r²SCAN run on CuZn (Pm3̄m), under (112)[1̄1̄1] shear, all other stress components relaxed finished: small-strain shear modulus = 11.8 GPa